DFT results

We ran r2SCAN ΔSCF on the N-Y pair (N_i–Y_Al) in wurtzite AlN [P63mc, hexagonal] (charge +3, atom: Al with 6 N at 1.82 to 2.33 Å and 1 Al at 2.63 Å, 2.3 Å from the defect) (remark: such values missed their lab check, which had only other elements) and found that its final-state term of the Al 2p CLS (referenced to the defect-free bulk) is -0.08 eV.
When an Al atom (bonded to 4 N at 1.89 to 1.92 Å; 5.6 Å from the defect's centre; 3.9 Å into the Al0.25Ga0.75N from the interface at the N face (000-1) of Al0.25Ga0.75N) at interstitial H (charge +1; 5.1 Å into the Al0.25Ga0.75N from the interface at the N face (000-1) of Al0.25Ga0.75N) in a stack of SiO2/Al0.25Ga0.75N (polar faces) is calculated with PBEsol ΔSCF on HSE06 geometries (remark: atoms' shifts narrowly missed their lab check; one small model of the interface; the frozen core made Al's shifts 12% off in test molecules), the screening part of ΔBE(Al 2p) vs. avg. BE inside defect-free Al0.25Ga0.75N is 0.02 eV.